r2SCAN+rVV10 predicts that BaCaMgBi2 (space group Cmc21) has an rms vibrational amplitude of Mg in the a direction at 298 K of 0.107 Å, a Mg rms displacement from equilibrium along b, ⟨u_b²⟩^(1/2), at 298 K of 0.114 Å, an rms displacement of Mg along c at 298 K of 0.132 Å, an rms vibrational amplitude of Bi in the a direction at 298 K of 0.096 Å, a Bi rms displacement from equilibrium along b, ⟨u_b²⟩^(1/2), at 298 K of 0.105 Å and an rms displacement of Bi along c at 298 K of 0.117 Å.
DFT (r2SCAN) gives Al2Ba3N4 (space group C2/c, monoclinic) an rms vibrational amplitude of N in the a direction at 298 K of 0.094 Å, a N rms displacement from equilibrium along b, ⟨u_b²⟩^(1/2), at 298 K of 0.086 Å and an rms displacement of N along c at 298 K of 0.091 Å.
r2SCAN+rVV10 predicts that AlLaTe3 (space group C2/m, monoclinic) has an rms vibrational amplitude of La in the a direction at 298 K of 0.118 Å, a La rms displacement from equilibrium along b, ⟨u_b²⟩^(1/2), at 298 K of 0.110 Å, an rms displacement of La along c at 298 K of 0.110 Å, an rms vibrational amplitude of Al in the a direction at 298 K of 0.114 Å, an Al rms displacement from equilibrium along b, ⟨u_b²⟩^(1/2), at 298 K of 0.106 Å and an rms displacement of Al along c at 298 K of 0.138 Å.
r2SCAN+rVV10 predicts that BaSeS3 (space group Pnma, orthorhombic) has an rms vibrational amplitude of S in the a direction at 298 K of 0.135 Å, a S rms displacement from equilibrium along b, ⟨u_b²⟩^(1/2), at 298 K of 0.116 Å and an rms displacement of S along c at 298 K of 0.118 Å.
DFT (r2SCAN) predicts that La2OC2N4 (space group C2/c, monoclinic) has an rms vibrational amplitude of La in the a direction at 298 K of 0.074 Å, a La rms displacement from equilibrium along b, ⟨u_b²⟩^(1/2), at 298 K of 0.080 Å, an rms displacement of La along c at 298 K of 0.078 Å, an rms vibrational amplitude of C in the a direction at 298 K of 0.087 Å, a C rms displacement from equilibrium along b, ⟨u_b²⟩^(1/2), at 298 K of 0.091 Å and an rms displacement of C along c at 298 K of 0.091 Å.
DFT (r2SCAN) gives SnRh2MgO6 (space group R3, rhombohedral) an rms displacement of Mg along c at 298 K of 0.072 Å, a u_rms of Mg perpendicular to c at 298 K of 0.068 Å, an rms displacement of Rh along c at 298 K of 0.052 Å, a u_rms of Rh perpendicular to c at 298 K of 0.050 Å, an rms displacement of Sn along c at 298 K of 0.059 Å and a u_rms of Sn perpendicular to c at 298 K of 0.054 Å.
DFT (r2SCAN) predicts that α-Ta2C (space group P-3m1) has an rms displacement of Ta along c at 298 K of 0.046 Å, a u_rms of Ta perpendicular to c at 298 K of 0.048 Å, an rms displacement of C along c at 298 K of 0.059 Å and a u_rms of C perpendicular to c at 298 K of 0.056 Å.
DFT (r2SCAN) predicts that ordered Mg0.25Zn0.75CO3 (space group R-3, rhombohedral) has an rms displacement of O along c at 298 K of 0.094 Å and a u_rms of O perpendicular to c at 298 K of 0.075 Å.
r2SCAN+rVV10 gives N2H8S2O8 (space group P21/c, monoclinic) an rms vibrational amplitude of S in the a direction at 298 K of 0.126 Å, a S rms displacement from equilibrium along b, ⟨u_b²⟩^(1/2), at 298 K of 0.129 Å, an rms displacement of S along c at 298 K of 0.116 Å, an rms vibrational amplitude of O in the a direction at 298 K of 0.154 Å, an O rms displacement from equilibrium along b, ⟨u_b²⟩^(1/2), at 298 K of 0.162 Å and an rms displacement of O along c at 298 K of 0.151 Å.
DFT (r2SCAN) gives AgYBaS3 (space group Cmcm, orthorhombic) an rms vibrational amplitude of Ag in the a direction at 298 K of 0.118 Å, an Ag rms displacement from equilibrium along b, ⟨u_b²⟩^(1/2), at 298 K of 0.120 Å, an rms displacement of Ag along c at 298 K of 0.106 Å, an rms vibrational amplitude of Ba in the a direction at 298 K of 0.092 Å, a Ba rms displacement from equilibrium along b, ⟨u_b²⟩^(1/2), at 298 K of 0.100 Å and an rms displacement of Ba along c at 298 K of 0.149 Å.
DFT (r2SCAN) predicts that In3Cs (space group I-4m2, tetragonal) has an rms displacement of Cs along c at 298 K of 0.172 Å, a u_rms of Cs perpendicular to c at 298 K of 0.185 Å, an rms displacement of In along c at 298 K of 0.133 Å and a u_rms of In perpendicular to c at 298 K of 0.143 Å.
r2SCAN+rVV10 gives AgNa2Sb (space group Cmcm, orthorhombic) an rms vibrational amplitude of Na in the a direction at 298 K of 0.150 Å, a Na rms displacement from equilibrium along b, ⟨u_b²⟩^(1/2), at 298 K of 0.180 Å, an rms displacement of Na along c at 298 K of 0.159 Å, an rms vibrational amplitude of Ag in the a direction at 298 K of 0.175 Å, an Ag rms displacement from equilibrium along b, ⟨u_b²⟩^(1/2), at 298 K of 0.134 Å and an rms displacement of Ag along c at 298 K of 0.117 Å.